Calculated properties

## Co5Fe3 (space group I4/mmm)
HSE06 results
remark: doubtful: it includes the strain energy of another functional's geometry
energy of mixing from Fe and Co in the Fm-3m structure: -744.4 meV/atom

## Co3Fe (space group Pm-3m)
AM05 results
remark: doubtful: it includes the strain energy of another functional's geometry
energy of mixing from Fe and Co in the Fm-3m structure: -3.188 meV/atom

## CoFe7 (space group Fm-3m)
r2SCAN results
remark: doubtful
energy of mixing from Fe and Co in the Fm-3m structure: -567.9 meV/atom